First-principles data

mTASK run on In₂Te₅ in C2/m, No. 12, 2D sheet, 1-layer finished: electron affinity (EA) = 3.35 eV
HSEsol run on YLuO₃(112̄0) surface in R3c, No. 161, 5.7 Å thick finished: electron affinity (EA) = 1.69 eV
r2SCAN+rVV10 run on tetragonal BiOBr in P4/nmm, No. 129, 2D sheet, 2-layer slab finished: electron affinity (EA) = 4.77 eV
rVV10 run on Hf₂PtSe₃Te₃ in Cm, No. 8, 2D sheet, 1-layer finished: electron affinity (EA) = 4.61 eV
r2SCAN run on CaSn₂Te₃, slab cut parallel to the (001) plane, ≈13-Å-thick layer, film plane {110} in the underlying cubic frame finished: electron affinity (EA) = 4.53 eV
r2SCAN+rVV10 run on GaI₂(100) surface in C2, No. 5, 12.4 Å thick finished: electron affinity (EA) = 3.85 eV
HSE06 run on Na3Ba3AsSb2, (10-10) film, about 7 Å thick (on the ordered crystal's own axes) finished: electron affinity (EA) = 2.39 eV
r2SCAN run on LaCrS₃(010) surface in Pnma, No. 62, 3.8 Å thick finished: electron affinity (EA) = 4.86 eV
rVV10 run on CuV₂F₁₂ in P1̄, No. 2, 2D sheet, 1-layer finished: electron affinity (EA) = 7.51 eV
PBEsol run on CdGa₄Sb₄S(112̄0) surface in R3m, No. 160, 4.3 Å thick finished: electron affinity (EA) = 3.81 eV
vdW-DF run on HfVO₄(001) surface in P2₁/c, No. 14, 9.7 Å thick finished: electron affinity (EA) = 4.98 eV
PBEsol run on CsTiTe₂(001) surface in C2/c, No. 15, 5.9 Å thick finished: electron affinity (EA) = 3.73 eV
PBEsol run on δ-LiAlO₂(110) surface, 5.5 Å thick finished: electron affinity (EA) = 2.19 eV
HSE06 run on CaWO₄(010) surface in P2/c, No. 13, 11.5 Å thick finished: electron affinity (EA) = 2.89 eV
HSE06 run on BaCaSn(001) surface in Pnma, No. 62, 4.8 Å thick finished: electron affinity (EA) = 1.63 eV
LDA run on Ga2AlAsSe3 in Cm, (010) surface, 3.9 Å film finished: electron affinity (EA) = 3.50 eV
TM run on Cs₂SnCl₂At₂(100) surface in I4/mmm, No. 139, 13.9 Å thick finished: electron affinity (EA) = 2.81 eV
LAK run on CaHOAt(010) surface in C2/m, No. 12, 10.4 Å thick finished: electron affinity (EA) = 2.31 eV
HISS run on InGaO₂(112̄0) surface in R3̄m, No. 166, 9.0 Å thick finished: electron affinity (EA) = 4.03 eV
HSE06 run on BaAuSbSe₃(010) surface in P2₁/m, No. 11, 8.1 Å thick finished: electron affinity (EA) = 3.60 eV
HSE06 run on PdSeO₃, hydrogen dopant on an oxygen site (H_O) (3-fold site) in a sheet, site fraction 1/18 (remark: doubtful: it relaxed to a cell whose proportions differ from the given one's by over 8%) finished: electron affinity (EA) = 4.36 eV
vdW-DF2 run on In₂Ga₂Se₃Te in Pm, No. 6, 2D sheet, 2-layer slab finished: electron affinity (EA) = 5.35 eV
LDA run on MgSbSe2I in C2/m, (100) surface, 19.8 Å film finished: electron affinity (EA) = 4.69 eV
r2SCAN+rVV10 run on Pb₃S₂Se(010) surface in P2₁/m, No. 11, 12.0 Å thick finished: electron affinity (EA) = 3.06 eV